DFT results

According to r2SCAN on HSE06 geometries, Ga on Al's site next to a vacancy of Al in wurtzite AlN in P63mc (charge 0, spin 3/2, about Cs symmetry, nucleus: N with 3 Al at 1.86 Å, 3.37 Å from the atom with the most spin) has a ¹⁴N NQCC of 3.69 MHz and a spin-up minus spin-down electron count in the atom's Voronoi cell of 0.568 electrons.
According to RPBE//r2SCAN+rVV10, the etch step (*N)2Si(OH)2 + H2O(g) → (*N)Si(OH)3 + *NH (H2O breaking the Si-N back bond; once the site has reacted with 1 H2O) on β-Si3N4(10-10) with 4.5 × 10¹⁴ NH2/cm² and 4.5 × 10¹⁴ NH/cm² (1.32 nm² cell) (remark: r2SCAN+rVV10 missed its lab check on barriers; a lower path may exist) has a ΔE‡ relative to the adsorbed reactants of 2.30 eV, an energy of the transition state with respect to the infinitely separated reactants of 2.05 eV and a reverse activation energy of 1.81 eV.
According to HSE, N on O's site next to Zr on Hf's site in monoclinic HfO2 in P21/c (charge +2, spin 1/2, on the O site with 3 Hf at a mean 2.08 Å, about C1 symmetry, nucleus: Zr with 6 O at 2.04 to 2.28 Å and 1 N at 2.15 Å, part of the defect, 2.15 Å from the atom with the most spin) (remark: the isotropic part is numerically unsure by about 3 MHz; the isotropic part lacks core polarization) has a ⁹¹Zr hyperfine interaction tensor eigenvalue closest to zero of 2.08 MHz, an A(⁹¹Zr) principal value (middle in magnitude) of 4.71 MHz and a largest-magnitude principal value of the ⁹¹Zr hyperfine tensor of 5.60 MHz.
At the HSE06 on r2SCAN+rVV10 geometries level, cubic zinc-blende GaN with 25% of the cations substituted by Cr (stress-free, one quasi-random Ga36Cr12N48 cell) (remark: not checked against measurements; a structure has almost no gap, so the k-mesh may be too coarse) shows an energy difference from the wurtzite phase, E − E_wurtzite of 3.1 meV per formula unit.